Bi5S8 [F-43m, cubic], neutral S vacancy (4-fold site), 26-atom cell, Bi-rich growth conditions
functional: DFT (r2SCAN)
formation energy: -1.1 eV

Co2Al3Si [Fd-3m], neutral C interstitial, 24-atom cell, from the pure elements
functional: mBEEF
remark: doubtful: it includes the strain energy of another functional's geometry
formation energy: 2.3 eV

Hf5In3 [Cmmm, orthorhombic], neutral In vacancy (next to 8 Hf and 4 In), 32-atom cell, In-rich growth conditions
functional: TM
remark: doubtful: it includes the strain energy of another functional's geometry
formation energy: 2.6 eV

Ca4MgSe5 [R-3m], neutral Se vacancy (site 3 of 3), 40-atom cell, from the pure elements
functional: hybrid DFT (HSE06)
formation energy: 4.6 eV

RbKPb2As2 [P3m1, trigonal], neutral K vacancy, supercell size: 24 atoms, reference: pure elements
functional: MS1
formation energy: 1.8 eV

NbN [P-62m], neutral Nb vacancy (3-fold site), 36-atom cell, N-rich
functional: DFT (PBEsol)
formation energy: 2.2 eV

CsRbY2Se4 [P-6m2, hexagonal], neutral Se vacancy (site 2 of 2), supercell size: 32 atoms, reference: pure elements
functional: DFT (PBEsol)
remark: doubtful
formation energy: 4.4 eV

HfZrO2Se2 [Pmm2, orthorhombic], neutral Zr on the Hf site, supercell size: 24 atoms, reference: pure elements
functional: rSCAN
remark: doubtful: it includes the strain energy of another functional's geometry
formation energy: 0.2 eV

In8Te3Se2S3 [Cm], neutral In-on-Te antisite (site 1 of 3), 48-atom cell, from the pure elements
functional: MS1
remark: doubtful: it includes the strain energy of another functional's geometry
formation energy: 0.4 eV

Y2Pt3CuGe4 [P-4m2, tetragonal], neutral Y on the Pt site (5-fold site), supercell size: 30 atoms, reference: pure elements
functional: hybrid DFT (HSE06)
remark: doubtful: it includes the strain energy of another functional's geometry
formation energy: 3.2 eV

MgZnMo2N4 [P-3m1, trigonal], neutral N vacancy (next to 3 Mg and 3 Mo), supercell size: 32 atoms, reference: pure elements
functional: BLYP
remark: doubtful: it includes the strain energy of another functional's geometry
formation energy: 3.5 eV

InTaOBr4 [P1, triclinic], neutral H interstitial, supercell size: 28 atoms, reference: pure elements
functional: PET-OMAD-S (machine-learned potential)
remark: doubtful: it includes the strain energy of another functional's geometry
formation energy: 0.5 eV

In2Al2BAs5 [R3m, rhombohedral], neutral In vacancy (site 1 of 2), supercell size: 40 atoms, reference: pure elements
functional: TM
remark: doubtful: it includes the strain energy of another functional's geometry
formation energy: 1.9 eV

Mn2ZnO6 [P-31m, trigonal], neutral Cu interstitial, supercell size: 27 atoms, reference: pure elements
functional: AM05
remark: doubtful: it includes the strain energy of another functional's geometry
formation energy: -0.9 eV

Mg2CdZn2O5 [C2, monoclinic], neutral Mg vacancy, supercell size: 30 atoms, reference: pure elements
functional: r2SCAN+D3(BJ)-ATM
formation energy: 9.0 eV

CdZn7S7Se [Pm, monoclinic], neutral H interstitial, supercell size: 32 atoms, reference: pure elements
functional: hybrid DFT (HSE06)
remark: doubtful: it includes the strain energy of another functional's geometry
formation energy: 2.7 eV